First-principles data

V_N in a TiN(001)/m-HfO<sub>2</sub>(010)/TiN(001) stack, at interface 1, in the electrode monolayer next to the oxide, with 5 Ti–defect bonds, 9.4×10¹³ cm⁻²; HSE06 (remark: one site in one model; not checked against measurements); E<sub>f</sub> at the electrode's E<sub>F</sub> (N<sub>2</sub> molecule reference): 2.88 eV